crystal; symmetry; case; functional; remark; result
Heusler NbCo2Al; Fm-3m; Ge substituting for Al, 1 in 8; optB88-vdW; doubtful: the average over energy may be far from the value at the Fermi level itself, and can even change the other way; spin polarization near EF -5.43 %
rubidium zinc phosphide (RbZn4P3); R-3m; Te incorporated on the P sublattice (4-fold site), 1 out of 12; DFT (r2SCAN); -; "theoretical largest energy gap near the Fermi level 0.479 eV; theoretical energy gap between occupied and unoccupied states 0.000 eV"
TiNiSi; P-62m; (10-10) surface, 10.5 Å film; BEEF-vdW; -; average DOS within approximately ±0.2 eV of the Fermi level 0.776 states/eV per atom
(010) Ba2Ir2BGe2 surface; C2/m; 8.6 Å slab; DFT (PBEsol); -; average DOS within approximately ±0.2 eV of the Fermi level 0.494 states/eV per atom